DFT results

* GeTa₂O₆ (Cc, monoclinic): DFT (r2SCAN) valence-band separation E_v1 − E_v2 0.70 eV
* cesium beryllium iodide (CsBeI₃) (C2/m, monoclinic): r2SCAN+rVV10 valence-band separation E_v1 − E_v2 0.08 eV
* lithium yttrium polyphosphate (C2/c, monoclinic): DFT (r2SCAN) valence-band separation E_v1 − E_v2 0.00 eV
* BTO (P3̄m1, trigonal): DFT (r2SCAN) valence-band separation E_v1 − E_v2 0.00 eV
* AgGe₂AsSe₆ (C2/c, monoclinic): r2SCAN+rVV10 valence-band separation E_v1 − E_v2 0.25 eV
* Ba₃BAsS₇ (Pnma, orthorhombic): r2SCAN+rVV10 valence-band separation E_v1 − E_v2 0.00 eV
* Sn₂Si₂O₇ (P1̄, triclinic): DFT (r2SCAN) valence-band separation E_v1 − E_v2 0.03 eV
* K₂ZrGe₂O₇ (C2/c, monoclinic): DFT (r2SCAN) valence-band separation E_v1 − E_v2 0.00 eV
* Ca2Mg2As2O (I4/mmm): DFT (r2SCAN) valence-band separation E_v1 − E_v2 0.00 eV
* promethium terbium yttrium nitride (Pm₂TbYN₄) (P2/m, monoclinic): DFT (r2SCAN) valence-band separation E_v1 − E_v2 0.00 eV
* potassium tin tribromide (Cmcm, orthorhombic): r2SCAN+rVV10 valence-band separation E_v1 − E_v2 0.65 eV
* calcium palladium fluoride (CaPdF₆) (R3̄, rhombohedral): DFT (r2SCAN) valence-band separation E_v1 − E_v2 0.00 eV